Formula	Space group	Case	Theory	Remark	Result	lab value
N2TiV	P4/mmm, no. 123	-	r²SCAN	-	highest mode slope 2.8 cm-1/GPa; highest mode Gruneisen parameter 1.37; least Gruneisen parameter of modes from 50 cm-1 0.8; bulk modulus 283 GPa	-
Co2GaNb2Sb	I-42d, no. 122	-	r²SCAN	-	rms displacement along one axis at 0 K (Nb) 0.032 Å; rms displacement along one axis at 0 K (Co) 0.036 Å; rms displacement along one axis at 0 K (Ga) 0.038 Å; rms displacement along one axis at 0 K (Sb) 0.031 Å	-
ThCuPO	P4/nmm	electrons	r2SCAN with spin–orbit coupling	The undoped crystal's own electrons and holes change the coefficient by 10 μV/K or more up to 10²⁰ per cm³ at 300 K, up to 10²⁰ at 600 K and up to 10²⁰ at 900 K, and the second set's often at heavier doping and lower temperature too. Those values, of which some even have their sign reversed, hang on the overlap, and on giving electrons and holes the same relaxation time. r2SCAN can close a real gap	Seebeck coefficient at 300 K (doping 1e+18 per cm³) -2 μV/K; Seebeck coefficient at 300 K (doping 1e+19 per cm³) -7 μV/K; Seebeck coefficient at 300 K (doping 1e+20 per cm³) -48 μV/K; Seebeck coefficient at 300 K (doping 1e+21 per cm³) -21 μV/K	-
LiSe8Sr4Tm3	R-3m, no. 166	-	r²SCAN	-	highest phonon energy 25 meV	-
Ga2SiS	I-42d	holes	r2SCAN with spin–orbit coupling	-	highest power factor over relaxation time (300 K) 34 ×10¹⁰ W/(m K² s); highest power factor over relaxation time (600 K) 71 ×10¹⁰ W/(m K² s); highest power factor over relaxation time (900 K) 100 ×10¹⁰ W/(m K² s)	-
Ba3Ca2N6Si2	C2/c, no. 15	evaluated at temperature T = 300 K	r²SCAN	-	median free path (heat carriers) 29 nm; median speed (heat carriers) 2.4 km/s; median lifetime (heat carriers) 11 ps	-
F4Zr	P21/c, no. 14	p-type carriers	r2SCAN with spin–orbit coupling	The holes are so heavy that they may hop rather than move in bands, which the calculation assumes	Seebeck coefficient at 600 K (doping 1e+18 per cm³) 888 μV/K; Seebeck coefficient at 600 K (doping 1e+19 per cm³) 689 μV/K; Seebeck coefficient at 600 K (doping 1e+20 per cm³) 491 μV/K; Seebeck coefficient at 600 K (doping 1e+21 per cm³) 292 μV/K	-
Ba3P14	P21/c, no. 14	-	HSE06	-	electronic permittivity 6.38; refractive index 2.53; birefringence 0.100; reflectance below the gap 0.187; electronic polarisability 67.6 Å³ per formula unit	-
H4La2S	R-3m, no. 166	-	r²SCAN	-	rms displacement along one axis at 0 K (La) 0.033 Å; rms displacement along one axis at 0 K (H) 0.146 Å; rms displacement along one axis at 0 K (S) 0.052 Å	-
Ba4LaRu3O12	C2/m	-	r²SCAN	-	vibrational free energy (50 K) 52 meV/atom; vibrational free energy (100 K) 49 meV/atom; vibrational free energy (200 K) 35 meV/atom; vibrational free energy (298 K) 12 meV/atom; vibrational free energy (600 K) -97 meV/atom; vibrational free energy (1000 K) -298 meV/atom	-
P5Sb	Cm, no. 8	-	r2SCAN+rVV10	-	mean phonon frequency (Sb) 111 cm-1; mean phonon frequency (P) 278 cm-1	-
CdZnGe2As4	I-4	holes	r2SCAN with spin–orbit coupling	The undoped crystal's own electrons and holes change the coefficient by 10 μV/K or more up to 10¹⁹ per cm³ at 600 K and up to 10¹⁹ at 900 K, and the second set's often at heavier doping and lower temperature too. Those values, of which some even have their sign reversed, hang on the gap, and on giving electrons and holes the same relaxation time. r2SCAN usually makes a gap too narrow. HSE06 gives these bands a gap of 0.69 eV	Seebeck coefficient at 900 K (doping 1e+18 per cm³) -77 μV/K; Seebeck coefficient at 900 K (doping 1e+19 per cm³) 280 μV/K; Seebeck coefficient at 900 K (doping 1e+20 per cm³) 251 μV/K; Seebeck coefficient at 900 K (doping 1e+21 per cm³) 112 μV/K	-
57R-CSi	-	-	r²SCAN	-	electronic permittivity 6.61; ionic permittivity 3.32; refractive index 2.57; birefringence 0.037; reflectance below the gap 0.193; electronic polarisability 3.21 Å³ per formula unit	CSi (phase not stated): size of the birefringence 0.043 (single crystal, at 589 nm); CSi (zincblende, F-43m): electronic permittivity 6.48; CSi (α, wurtzite, P63mc): refractive index 2.65 (300 K)
BaCaFe4O7	Cc, no. 9	-	r2SCAN+U	-	net magnetic moment 0.00 μB/atom	-
LiBr·H2O	Cmcm, no. 63	free carriers (electrons)	HSE06 with spin–orbit coupling	-	Seebeck coefficient at 900 K (doping 1e+18 per cm³) -516 μV/K; Seebeck coefficient at 900 K (doping 1e+19 per cm³) -320 μV/K; Seebeck coefficient at 900 K (doping 1e+20 per cm³) -142 μV/K	-
tetragonal perovskite O3SnTi	-	-	r²SCAN	-	rms displacement along one axis at 0 K (Ti) 0.039 Å; rms displacement along one axis at 0 K (Sn) 0.042 Å; rms displacement along one axis at 0 K (O) 0.063 Å	-